How well do first-principles methods describe D022 TiAl3?

Formation energy: calculated: BEEF-vdW, with its ensemble's spread -0.406 eV/atom; PBE0 -0.454 eV/atom; DFT-r2SCAN -0.431 eV/atom; DFT-HSE06 -0.437 eV/atom; vdW-DF2 -0.392 eV/atom; HSE06+D3 -0.447 eV/atom; revPBE -0.391 eV/atom; optB86b-vdW -0.402 eV/atom; DFT-PBEsol -0.41 eV/atom; DFT (LDA) -0.428 eV/atom; MS2 -0.401 eV/atom; DFT-PBE -0.403 eV/atom; SevenNet-0 (machine-learned potential) -0.399 eV/atom; SCAN -0.414 eV/atom | expt.: -35 kcal/mol, or -0.379 eV/atom (formation enthalpy, 298 K); -142.3 kJ/mol, or -0.3687 eV/atom (formation enthalpy, γ); -146.4 kJ/mol, or -0.3793 eV/atom (formation enthalpy, DO22, 298 K)
Lattice constant a: calculated: r²SCAN+D4 3.813 Å; DFT-PBE 3.846 Å; PBE0 3.81 Å; DFT-r2SCAN 3.824 Å; r²SCAN+D3 3.801 Å; r²SCAN0 3.798 Å; MS2 3.823 Å; vdW-DF2 3.871 Å; optB88-vdW 3.84 Å; DFT (LDA) 3.781 Å; AM05 3.815 Å; DFT-HSE06 3.81 Å; revTPSS 3.82 Å; DFT-PBEsol 3.817 Å | expt.: 3.85 Å (TiAl3 type (DO22)); 3.83 Å (D022); 3.846 Å (D0_22); 3.849 Å (tetragonal)
Density: calculated: DFT-PBE 3.358 g/cm³; DFT (LDA) 3.516 g/cm³; DFT-r2SCAN 3.42 g/cm³; DFT-PBEsol 3.434 g/cm³; r²SCAN+rVV10 3.43 g/cm³ | expt.: 3.4 g/cm³; 3.37 g/cm³ (tetragonal)